Calculations on monoclinic ordered InSbTe$_{0.5}$S$_{1.5}$Se in Pm with r2SCAN+D3(BJ) (remark: doubtful: the cell and its end members may not have kept one structure) yield an E$_{mix}$ (ref. InSbS$_{2}$Se and InSbTe$_{2}$Se, both P21/m) of 42.77 meV/atom.